r²SCAN run on Lu₂NiSi₆ (lutetium nickel silicide) in C2/m, (4 4 -1) facet, nonmagnetic calculation finished: workfunction = 3.99 eV
r²SCAN run on Cu3Au-type Pt₃Pb, (2 2 1) facet finished: workfunction = 4.39 eV